Calculated properties

Formula; Symmetry; Case; Theory; Log ionic conductivity of Na (or its upper limit) at 600 K with 2% of its sites empty [log₁₀ of S/cm]
BaLaNa3O4; Cm; element: Na, temperature: 600, vacancies: 2; PET-MAD corrected by r2SCAN, by classical dynamics; -1.31